DFT results

When an O atom (bonded to 2 In and 2 Zn; 2.80 Å from the defect) at an O vacancy (charge +2; the missing O was bonded to 1 In and 4 Zn; nearest metals Zn at 2.0 Å, Zn at 2.0 Å, In at 2.3 Å, Zn at 2.8 Å and Zn at 2.9 Å) in amorphous In-Zn-O with In:Zn = 1:3 is calculated with HSE06 on r2SCAN geometries (remark: such values missed their lab check; a learned potential made the glass), the nuclear quadrupole coupling constant C_Q of ¹⁷O is 2.44 MHz.

We ran DFT-r2SCAN on an O atom (bonded to 2 In and 1 Zn; 3.20 Å from the defect) at an O vacancy (charge 0; the missing O was bonded to 4 In; nearest metals In at 1.7 Å, In at 2.1 Å, In at 2.2 Å, In at 2.4 Å and Ga at 3.4 Å) in amorphous In-Ga-Zn-O (In:Ga:Zn = 3:1:2) (remark: such values missed their lab check; a learned potential made the glass; includes a lasting rearrangement of the glass) and found that its nuclear quadrupole coupling constant C_Q of ¹⁷O is 5.67 MHz and its EFG asymmetry parameter η is 0.45.

We ran DFT-r2SCAN on an O atom (bonded to 1 In and 3 Zn; 3.86 Å from the defect) at interstitial H (charge +1; as a hydroxyl; nearest metals In at 2.5 Å, In at 2.7 Å, In at 2.7 Å, Zn at 2.8 Å and Zn at 3.0 Å) in amorphous In-Ga-Zn-O (In:Ga:Zn = 5:1:6) (remark: such values missed their lab check; a learned potential made the glass) and found that its nuclear quadrupole coupling constant C_Q of ¹⁷O is 2.94 MHz and its EFG asymmetry parameter η is 0.17.

When an O atom (bonded to 2 In and 1 Zn; 2.42 Å from the defect) at an O vacancy (charge +2; the missing O was bonded to 1 In, 1 Ga and 1 Zn; nearest metals In at 2.2 Å, Zn at 2.2 Å, Ga at 2.8 Å, Zn at 3.1 Å and In at 3.5 Å) in amorphous InGaZnO4 of low density (5.24 g/cm³) is calculated with DFT-r2SCAN (remark: such values missed their lab check; a learned potential made the glass; includes a lasting rearrangement of the glass), the nuclear quadrupole coupling constant C_Q of ¹⁷O is -5.23 MHz and the EFG asymmetry parameter η is 0.69.